Within r2SCAN, a Ga atom (bonded to 4 O at 1.82 to 1.86 Å) in amorphous InGaZnO4 of low density (4.75 g/cm³) (defect-free, quenched sample 2) (remark: such values missed their lab check; a learned potential made the glass) is found to have a C_Q(⁷¹Ga) of -16.3 MHz and an electric field gradient asymmetry parameter of 0.50.
wurtzite Al0.67Sc0.33N doped with 16.7% Ga on the cation sites ((0001) film, in-plane biaxial strain +1%, a single quasi-random Al24Sc16Ga8N48 configuration) was studied in PBEsol (remark: not checked against measurements), where its c-axis longitudinal speed of sound under open-circuit conditions equals 7.83 km s⁻¹.
the surface dissociation step SiHF3* + * → SiHF2* + F* on Co/Si-terminated CoSi(100) was studied in RPBE//rev-vdW-DF2, where its reaction barrier measured from the adsorbed reactant equals 0.76 eV and its ETS relative to the gas-phase reactant equals 0.16 eV.
Within HSE06, a C vacancy near the interface of SiO2 on 4H-SiC(11-20) (0.8 Å into the 4H-SiC from interface 2, at a site bonded to 1 O + 3 Si) (remark: one site in one model; one charge is only metastable; the defect moves or rebonds away from this site; includes a wider rearrangement of the stack; this method missed its lab check) is found to have a thermodynamic charge-state transition energy (0/-1) measured from the valence band top of 4H-SiC of 3.80 eV, a 0/-1 charge-transition level with respect to the 4H-SiC CBM, positive below it of -0.66 eV, a Fermi level above the amorphous SiO2 VBM at which charge states 0 and -1 have equal formation energy of 5.91 eV and a thermodynamic transition level (0/-1), energy below the conduction band minimum of amorphous SiO2 of 1.57 eV.
Nb-doped t-Hf0.5Zr0.5O2 (P42/nmc) with 12.5% of cation sites substituted and 3.12% of cation sites vacant for charge compensation (no applied stress, one SQS realization with cell contents Zr14Hf13Nb4O64) was studied in HSE06 (remark: not checked against measurements; the tetragonal cell is distorted, and is tetragonal only on average), where its average ion-clamped dielectric constant ε∞ equals 4.67.
The reaction Hf(py)* + pyridine(g) → Hf(py)2* (py = pyridine) at a top Hf atom (originally bonded to 6 F) on amorphous HfF4 model (1.39 nm² surface cell) was studied in r2SCAN+rVV10 (remark: not checked against measurements; a state may be metastable; one site of one small amorphous model), where its reaction energy of ligand uptake equals -1.03 eV.
CH3NH* dissociation to CH3N* + H* at the (321) surface of molybdenum was studied in rev-vdW-DF2, where its transition-state N–H bond length for the bond being broken equals 1.33 angstrom, its rigid-slab imaginary frequency at the first-order saddle point, given as a positive number equals 1108 1/cm, its Bader charge on the adsorbate in the transition state (net) equals -0.80 e and its ΔE_ZPE‡ for the forward reaction equals -0.18 eV.
Within PBEsol, SrTiO3 in its perovskite form ((111) film clamped to the lattice of SrRuO3, space group R3c, pseudocubic axes a ≤ b ≤ c) (remark: the same calculation in r2SCAN+rVV10 missed its lab check; functionals disagree on whether it's polar; the cell is polar, so this may be a frozen ferroelectric's response; r2SCAN+rVV10 missed a lab check of how strain shifts anatase's soft mode; omits the quantum motion that keeps real SrTiO3 non-polar) is found to have a polar soft-mode frequency ωSM along a of 34 1/cm, a soft-mode frequency along the b axis of 34 1/cm, a frequency of the c-polarised soft phonon of 32 1/cm, a relative contribution of the soft mode to the lattice dielectric constant along a of 0.19, a soft-mode fraction of the ionic dielectric tensor component ε_ion,bb of 0.19 and a fractional soft-mode contribution to ε_ion along c of 0.26.
Within HSE06, Nb replacing W in tungstenite (WS2) (space group P63/mmc) (chemical potentials referenced to the elemental phases) (remark: a hybrid suits this metal reservoir poorly; not checked against measurements) is found to have a defect formation energy at mid-gap of -1.62 eV, a most stable charge state with the Fermi level at midgap of -1 e, a formation energy at the VBM for charge state 0 of -0.94 eV and a formation energy at the VBM for charge state -1 of -0.82 eV.
A Ga atom (bonded to 5 O; to 4 O without the defect; 3.16 Å from the defect) at an O vacancy holding one H (charge -1; as H on metal; the missing O was bonded to 1 In and 2 Zn; nearest metals Zn at 1.9 Å, Zn at 2.2 Å, In at 2.4 Å, In at 2.8 Å and Zn at 3.1 Å) in amorphous In-Ga-Zn-O (In:Ga:Zn = 2:1:3) was studied in r2SCAN (remark: not checked against measurements; a learned potential made the glass; it may ionize in a larger cell; metals trap two of the electrons, and in HSE06 such forms are almost never as stable as charge +1; without the cell's charged background, about 0.2 eV higher per unit of positive charge; with the core hole its sign may differ), where its initial-state contribution to the Ga 1s binding energy shift from the average over Ga atoms in the defect-free film equals -0.29 eV and its Ga 1s binding energy shift in the initial-state approximation, relative to the same atom without the defect equals -0.11 eV.
Within rev-vdW-DF2//r2SCAN+rVV10, HF on hydroxylated monoclinic HfO2(-111) with 2.3 terminal and 2.3 bridging OH per nm² (0.76 intact molecules per nm²) (remark: not checked against measurements; at best metastable, as a reacted form is lower in r2SCAN+rVV10) is found to have an energy of adsorption, negative when adsorption is favorable of -0.61 eV.
oxygen vacancy (V_O) in a-Ga2O3 (O site adjacent to 3 × Ga, average of 25 such sites) was studied in HSE06 (remark: a learned potential made the glass; not checked against measurements), where its lowest single-hop vacancy migration barrier, charge +2 equals 0.62 eV.
Within ωB97M-V//ωB97X-D3(BJ), I⁻ formation from gas-phase MoI5⁻ by neutral loss of MoI4 (remark: not checked against measurements; unsure, as CCSD(T) disagrees) is found to have an energy of dissociation at 0 K of 1.88 eV.
Within r2SCAN+rVV10, Zr-doped monoclinic (P21/c) HfO2 with 75% of the cation sites substituted, the dopants filling adjacent cation planes in turn, normal to the polar phase's c axis (Zr24Hf8O64 supercell, zero stress) is found to have a shortest lattice parameter of the pseudocubic cell of 5.118 angstrom, a second-longest pseudocubic lattice parameter of 5.221 angstrom and a maximum pseudocubic lattice parameter of 5.282 angstrom.
Within harmonic transition-state theory on RPBE//rev-vdW-DF2, the reaction IrF6* → IrF5* + F* on Ir(111) precovered with 11.6 Al per nm² (1.03 nm² cell) (remark: the surface itself rearranges; an adsorbed state may be short-lived; it may split as it lands; the search may have missed a lower arrangement of the layer; no saddle was found on the path; may be too fast, as any rise to the separated fragments isn't counted; further bonds break past the saddle) is found to have a decadic logarithm of the forward rate coefficient in s⁻¹ at 200 °C of 13.0, a decadic logarithm of the forward rate coefficient in s⁻¹ at 300 °C of 13.1 and a decadic logarithm of the forward rate coefficient in s⁻¹ at 400 °C of 13.1.
Within ωB97M-V//PBE0-D3(BJ), the gas-phase reaction ZrCp2Br2 → ZrCp2Br + Br (remark: not checked against measurements) is found to have a bond dissociation enthalpy at 298 K of 349.2 kJ/mol, a reaction Gibbs free energy at 298 K and 1 bar of 306 kJ/mol, a reaction Gibbs free energy at 500 K and 1 bar of 276 kJ/mol and a reaction Gibbs free energy at 700 K and 1 bar of 247 kJ/mol.
OH-terminated amorphous Al2O3 (restructured, HCl uptake of 0.9 molecules nm⁻²) (1.11 nm² surface cell) was studied in r2SCAN+rVV10 (remark: a rebuilt layer, which a real surface needn't reach; from a provisional projection; one patch of a glass that a learned potential made), where its baseline mean ICOHP per surviving Al–O back bond, prior to modification, surface Al that goes on to bond 1 added Cl equals -4.66 eV and its post-modification mean ICOHP of surviving back bonds to O at surface Al bonded to 1 added Cl equals -4.56 eV.
Within rev-vdW-DF2, c-[CCCH2CH2CHCHCH2CH]* + O* → c-[CCCH2CH2CCHCH2CH]* + OH* on Rh(211) is found to have a transition-state C–H bond length for the bond being broken of 1.37 angstrom, a forming H-O bond distance at the TS of 1.22 angstrom, a rigid-slab imaginary frequency at the first-order saddle point, given as a positive number of 1367 1/cm, a Bader charge on the adsorbate in the transition state (net) of -0.91 e and a ΔE_ZPE‡ for the forward reaction of -0.20 eV.
the reaction SiHOCH(CH2N(CH3)2)(CH3)* → SiOCH(CH2N(CH3)2)(CH3)* + H* on Ni/Si-terminated NiSi(010) (axes b < a < c) was studied in harmonic transition-state theory on r2SCAN+rVV10//rev-vdW-DF2 (remark: the same calculation in rev-vdW-DF2 missed its lab check on barriers; the surface itself rearranges; the barrier may be too low, as DFT didn't follow the whole path), where its decadic logarithm of the forward rate coefficient in s⁻¹ at 200 °C equals 6.1, its decadic logarithm of the forward rate coefficient in s⁻¹ at 300 °C equals 7.4, its decadic logarithm of the forward rate coefficient in s⁻¹ at 400 °C equals 8.3 and its log10 of the reverse reaction rate per site in s⁻¹ at unit coverages and 300 °C equals 4.6.
Cleavage on the (001) plane of Al3Nb (space group I4/mmm) (D022 structure, cut between atomic planes 2.14 Å apart, with Al outermost on one side and Nb and Al on the other) was studied in r2SCAN+rVV10 on r2SCAN geometries (remark: not checked against measurements), where its sum of the unrelaxed surface energies of the two cleavage faces (γ1 + γ2) equals 5.05 J m-2 and its σ_max of the rigid traction–separation curve (estimated at the r²SCAN peak position) equals 30.6 GPa.
the (110) surface of polar orthorhombic (Pca21) ZrO2 (polar axis c, with water at a chemical potential of -1.0 eV from a free molecule's energy at 0 K, lowest termination found) was studied in r2SCAN+rVV10 (remark: this method missed its lab check), where its surface energy equals 0.97 J/m².
An O atom (bonded to C) of intact adsorbed COS on clean Si(100)-p(2×2) with buckled dimers (adsorbate coverage of 0.85 per nm²) was studied in r2SCAN+rVV10 (remark: partly dissociated, with a bond stretched by over 18%), where its oxygen–carbon bond length equals 1.19 angstrom and its Δz above the uppermost heavy atom of the adsorbate-free surface equals 2.5 angstrom.
An O atom (bonded to 2 In, 1 Ga and 1 Zn; 2.87 Å from the defect) at an O vacancy holding one H (charge +1; as H on metal; the missing O was bonded to 3 In; nearest metals In at 2.0 Å, In at 2.0 Å, In at 2.2 Å, Ga at 3.5 Å and Zn at 3.7 Å) in amorphous In-Ga-Zn-O (In:Ga:Zn = 3:1:2) was studied in LAK on r2SCAN geometries (remark: such values missed their lab check; a learned potential made the glass), where its ¹⁷O quadrupole coupling C_Q (eQV_zz/h) equals 2.67 MHz.
gas-phase negative ion formation via e⁻ + ZnH(CF3) → Zn(CF3) + H⁻ was studied in CCSD(T)//ωB97X-D3(BJ) (remark: not checked against measurements), where its Eth (thermochemical, 0 K) equals 2.68 eV.
An O atom (neighbours Zn at 1.93 Å (which has 3 O), Zn at 2.00 Å (4 O), Zn at 2.01 Å (4 O), Zn at 2.01 Å (4 O); 2.21 Å from the defect) at an O vacancy (charge +1; the missing O was bonded to 1 In and 3 Zn; nearest metals In at 1.6 Å, Zn at 2.0 Å, Zn at 2.2 Å, Zn at 2.6 Å and Zn at 3.0 Å) in amorphous In-Ga-Zn oxide (In:Ga:Zn = 5:1:6) was studied in r2SCAN (remark: a learned potential made the glass; this form is never the stable one in HSE06), where its s-orbital spin population in the atom's PAW sphere equals 0.007 electrons and its p spin population ρp inside the atom's PAW sphere equals 0.054 electrons.
Within PBE0-D3(BJ), gaseous Te(NH2)2 is found to have a molecular dipole moment of 2.18 D, an ε_HOMO of -6.04 eV, a computed frontier orbital energy gap of 5.31 eV, a ZPE of 136.0 kJ/mol, a molar entropy under standard conditions of pressure, 298 K of 296 J/(mol K) and an ω of the strongest IR band (harmonic) of 478 1/cm.
The model's 4 O atoms bonded to two Ga and two Zn in the amorphous InGa3Zn2O8 in a stack of amorphous InGa3Zn2O8 with an amorphous Al2O3 overlayer was studied in PBEsol on HSE06 geometries (remark: atoms' shifts narrowly missed their lab check; one small model of the interface), where its site-averaged O 1s XPS binding energy shift from the mean peak position inside the amorphous InGa3Zn2O8 (initial-state approximation) equals 0.29 eV, its minimum O 1s binding-energy shift in the initial-state approximation, referenced to the mean line inside the amorphous InGa3Zn2O8 layer equals -0.07 eV and its maximum initial-state O 1s core-level shift relative to the mean line inside the amorphous InGa3Zn2O8 equals 0.81 eV.
Within r2SCAN+rVV10, NaCl-type AlN with Cr substituting 50% of the cations (no applied stress, one SQS realization with cell contents Al24Cr24N48) (remark: not checked against measurements; an electronic state is unsure) is found to have a lattice constant a of 4.111 angstrom.
Within r2SCAN, slip by 1/2[1-10] on (111) in Ag (space group Fm-3m) (remark: not checked against measurements) is found to have an unstable SFE with out-of-plane relaxation only of 308 mJ/m², a normalised shear displacement at the peak of the γ-line, out-of-plane relaxation only of 0.5 and a peak restoring shear stress from the GSFE curve, normal-only relaxation of 3.43 GPa.
Within ωB97M-V//r2SCAN+rVV10, the etch step *TiCl2 + HCl(g) → *TiCl2-Cl + H (on 1 O) (HCl splitting its H-Cl bond) on rutile TiO2(110) slab chlorinated to 2.6 terminal Cl and 2.6 bridging Cl per square nanometer (initial bond lengths of one Ti at the site: Ti–O 1.83, 1.84, 1.96, 2.01 Å and Ti–Cl 2.47, 2.50 Å, 1.15 nm² cell) (remark: not checked against measurements; a higher saddle may lie on the way; includes the strain of a crowded layer; sensitive to the slab's thickness; the saddle covers only a later part of the step) is found to have an activation barrier relative to the adsorbed state of 1.35 eV, an ETS − E_separated reactants of 0.78 eV and an Ea,overall (largest rise from any state to a later one) of 1.35 eV.
CaHfO3 in its perovskite form ((111) film biaxially strained by +2%, P21/c structure, pseudo-cubic cell with a ≤ b ≤ c, single domain, clamped at constant strain, 0 K) was studied in LDA (remark: not checked against measurements), where its mean static dielectric constant ε0 equals 32.7, its static εr perpendicular to the film surface equals 32.2, its total (electronic + ionic) dielectric constant along a equals 25.2, its static relative permittivity along the b axis equals 25.2 and its static k value in the c direction equals 47.8.
Within r2SCAN, a Ga atom (bonded to 4 O; 3.97 Å from the defect) at interstitial H (charge +1; as a hydroxyl; nearest metals Ga at 2.4 Å, Zn at 2.5 Å, Ga at 3.1 Å, In at 3.2 Å and Zn at 3.7 Å) in amorphous In-Ga-Zn-O (In:Ga:Zn = 3:2:1) (remark: such values missed their lab check; a learned potential made the glass) is found to have a C_Q(⁷¹Ga) of -12.8 MHz and an electric field gradient asymmetry parameter of 0.66.